- gaseous W(PF3)2, name: bis(trifluorophosphine)tungsten: PBE0-D3(BJ)//ωB97X-D3(BJ) (remark: not checked against measurements) vertical ionization potential 7.69 eV, EA (vertical) 1.81 eV, electron affinity (adiabatic) 2.07 eV, vertical photodetachment energy of the anion 2.36 eV
- gaseous SnH2(NMe2)2, name: bis(dimethylamido)dihydridotin: r²SCAN-D4//ωB97X-D3(BJ) (remark: not checked against measurements) vertical ionization potential 7.23 eV, AIE 6.98 eV